Computed values

gaseous GeH3(NEtMe), name: (ethylmethylamino)germane; ωB97M-V without VV10//ωB97X-D3(BJ) (remark: not checked against measurements); mean static electronic polarizability 12.0 Å³
amorphous multicomponent oxide with In, Ga and Zn cations in a mole ratio of 3:1:1, Zn atom (bonded to 4 O at 1.91 to 2.03 Å) (the lower in coupling of 2 such), defect-free, quenched sample 1; DFT (r2SCAN) (remark: such values missed their lab check; a learned potential made the glass); quadrupole coupling C_Q of ⁶⁷Zn -21.5 MHz; field-gradient asymmetry η 0.74
Be/Ti co-substituted wurtzite AlN with cation-site fractions of 12.5% Be and 12.5% Ti, stress-free, one quasi-random Al36Be6Ti6N48 cell, single domain; DFT-LDA (remark: not checked against measurements); elastic constant C11 361 GPa; elastic constant C12 150 GPa; elastic constant C13 131 GPa; elastic constant C33 268 GPa; elastic constant C44 109 GPa
cyclo[CCHCH(O)CHCHCH]* + O* → cyclo[CCCH(O)CHCHCH]* + OH* on Rh(211); optB88-vdW//rev-vdW-DF2 (remark: the same calculation in rev-vdW-DF2 missed its lab check); activation barrier from the separately adsorbed reactants 1.18 eV